{"compound": "glassy Y2Si2O7", "system": "one triplet O2 molecule, at one cell's bottleneck, in a ring of 2 Y, 3 Si and 5 O atoms, centred 1.61 Å from the nearest atom of the undisturbed glass, closest contact O to O 2.32 Å, at the transition state", "method": "r2SCAN+rVV10", "remark": "a learned potential made the glass; bonds of the glass change; the search can miss sites where the gas takes an electron or reacts; a lower path may be missing", "guest harm. vib. freq. (highest, glass fixed) [cm-1]": 1500, "guest harm. vib. freq. (2nd highest, glass fixed) [cm-1]": 370, "3rd highest harmonic frequency of the guest (host atoms fixed) [cm-1]": 310, "4th highest harmonic normal-mode frequency of the gas species with the glass network fixed [cm-1]": 260, "5th highest harmonic normal-mode frequency of the gas species with the glass network fixed [cm-1]": 200}
{"compound": "glassy LaAlO3", "system": "one Ne atom, site of lowest insertion energy in one supercell, nearest atom of the unperturbed glass 2.43 Å from its center, tightest contact Ne–O 2.57 Å, thermal motion neglected", "method": "r2SCAN+rVV10", "remark": "a learned potential made the glass", "guest harm. vib. freq. (highest, glass fixed) [cm-1]": 230, "guest harm. vib. freq. (2nd highest, glass fixed) [cm-1]": 210, "3rd highest harmonic frequency of the guest (host atoms fixed) [cm-1]": 160}